Calculated properties

BN (F4̄3m), Hᵢ-Hᵢ pair, charge +1, spin 1/2, about C3v symmetry by PBEsol on HSE06 geometries (remark: this charge is never the stable one) -> net spin on all the B atoms 0.28 electrons, net spin on all the H atoms 0.32 electrons, net spin on all the N atoms 0.40 electrons